1. defect chalcopyrite CdAl2Te4 (I-4), -3% biaxial strain in the (001) plane: DFT (LDA) effective mass of electrons 0.29 m₀